orthorhombic GdYCuO$_4$ (Cmcm, #63) | HSE06 (remark: doubtful: it includes the strain energy of another functional's geometry) | ΔH$_{mix}$ relative to Gd$_2$CuO$_4$ (I4/mmm) and Y$_2$CuO$_4$ (I4/mmm): 1.525 meV per atom
orthorhombic GdY$_3$Cu$_2$O$_8$ (Amm2, #38) | MACE-MPA-0 (machine-learned potential) (remark: doubtful: the cell and its end members may not have kept one structure) | ΔH$_{mix}$ relative to Gd$_2$CuO$_4$ (I4/mmm) and Y$_2$CuO$_4$ (I4/mmm): -0.684 meV per atom